First-principles data

When Br<sub>6</sub>Na<sub>3</sub>Pu in R3 is calculated with r2SCAN+U, the first-neighbor distance r(Pu–Br) is 2.88 Å and the first-neighbor distance r(Na–Br) is 2.93 Å.